| Formula | Space group | Case | Method | Remark | Result |
|---|---|---|---|---|---|
| rutile O2Sn | P42/mnm, #136 | palladium substitutional on tin (Pd_Sn) | hybrid DFT (HSE06) | further charges may be stable | emission width at 300 K (electron capture at charge +1) 0.61 eV |
| orthoenstatite MgO3Si | - | lithium substitutional on magnesium (Li_Mg), 8c site (0.14, 0.12, 0.51) | r2SCAN with HSE06 band edges | further charges may be stable | emission width at 300 K (electron capture at charge 0) 0.88 eV |
| β-Mo2NdO8Rb | - | antisite neodymium on the rubidium sublattice (Nd_Rb) | r2SCAN with HSE06 band edges | - | emission width at 300 K (hole capture at charge +1) 0.52 eV |
| sphalerite TeZn | - | interstitial tantalum atom (Ta_i) | DD-RSH-CAM | - | emission width at 300 K (hole capture at charge +1) 0.28 eV |
| HfNa2O7Si2 | P-1, #2 | niobium substitutional on hafnium (Nb_Hf) | r2SCAN with HSE06 band edges | - | emission width at 300 K (hole capture at charge 0) 0.81 eV |
| SrCaO2 | I41/amd | Ca vacancy | r2SCAN with HSE06 band edges | - | emission width at 300 K (electron capture at charge -1) 0.57 eV |
| Ca4SiN4 | P21/c | Si vacancy | r2SCAN with HSE06 band edges | - | emission width at 300 K (hole capture at charge +1) 0.46 eV |
| INTh | P4/nmm, #129 | antisite nitrogen on the iodine sublattice (N_I) | r2SCAN+rVV10 with HSE06 band edges | - | emission width at 300 K (hole capture at charge -2) 0.52 eV |
| Hf2(CN2)N2 | P-3m1 | interstitial Hf | r2SCAN with HSE06 band edges | - | emission width at 300 K (electron capture at charge +1) 0.60 eV |
| O4SnSr2 | Cmce, #64 | chromium substitutional on tin (Cr_Sn) | r2SCAN with HSE06 band edges | - | emission width at 300 K (hole capture at charge -1) 0.62 eV |
| ZnIn2TeSe3 | P1 | Zn vacancy | r2SCAN+rVV10 with HSE06 band edges | - | emission width at 300 K (electron capture at charge -1) 0.29 eV |
| half-Heusler GePtTi | F-43m, #216 | carbon substitutional on germanium (C_Ge) | r2SCAN with HSE06 band edges | further charges may be stable | emission width at 300 K (hole capture at charge -4) 0.18 eV |